ordered In0.5Ga0.5Se in #160, nanosheet, 2-layer slab by LDA → calculated minimum direct band gap 1.132 eV
scandium(III) oxide in #160, (11-20) slab, thickness t = 10.2 Å by HSE → calculated minimum direct band gap 4.865 eV; vs observed: bulk Sc2O3 (Ia-3): band gap = 5.7 eV
germanium, (111) slab, 19.7 Å slab, dangling bonds saturated with H by r²SCAN → calculated minimum direct band gap 0.570 eV
MgZn4S4Se in #160, (11-20) slab, thickness t = 3.9 Å by PBEsol+D3 → calculated minimum direct band gap 3.412 eV